Calculated properties

| Crystal | Space group | Case | measured | Method | Remark | Result |
|---|---|---|---|---|---|---|
| Hf3TiCN3 | P4mm | - | - | DFT (PBE) | - | lowest optical phonon at the zone centre (negative if imaginary) 105.1 cm⁻¹ |
| Ga4AlAs2PSb2 | Cm | - | - | revPBE+D3(BJ) | doubtful: it includes the strain energy of another functional's geometry | energy of mixing from Ga4AlAs3Sb2 and Ga4AlP3Sb2 in the Cm structure 4.253 meV/atom |
| ordered Ge0.75Si0.25 | #186 | As_Ge (next to 1 Ge and 3 Si), -1.6% biaxial strain in the (0001) plane, 1/24 doping | - | SCAN | doubtful: it includes the strain energy of another functional's geometry | substitution energy 0.62 eV |
| Al2CS | R3m | (11-20) surface, 8.7 Å film | - | r2SCAN meta-GGA | - | calculated band gap 0.89 eV |
| CdSn2Te3 | #164 | (10-10) surface plane, 3.9 Å slab | - | DFT (PBE) | - | ionization energy 4.55 eV |
| GeS | R3m | sheet, 1 layer | - | rev-vdW-DF2 | - | mean distance to the nearest neighbour 2.420 Å; height between the outermost atoms 1.365 Å; lattice constant a 3.460 Å |
| Ba2PCl | #166 | (11-20) surface plane, 6.8 Å slab | - | DFT (PBEsol) | - | ionization energy 2.92 eV |
| PtCu5 | C2/m | (100) surface, 15.7 Å film | - | r2SCAN meta-GGA | - | work function 4.49 eV |
| ScAg2 | #139 | (100) surface plane, 3.6 Å slab | - | DFT (PBE) | - | density of states within about 0.2 eV of the Fermi level 1.124 states/eV per atom |
| PbF2 | #19 | - | PbF2 (orthorhombic, Pnma): formation enthalpy = -664 kJ/mol, or -2.294 eV/atom | DFT (PBEsol) | - | energy of formation -2.27 eV/atom |
| ZrGa2-type TiAl2 | - | Sc_Ti, 1/12 substitution | - | DFT (PBE) | - | density of states within about 0.4 eV of the Fermi level 0.503 states/eV per atom |
| altaite (PbTe) | - | (001) surface plane, 13.1 Å slab | PbTe (cubic, Fm-3m): electron affinity = 4.6 eV (298 K) | HSE06 hybrid DFT | - | electron affinity 3.37 eV |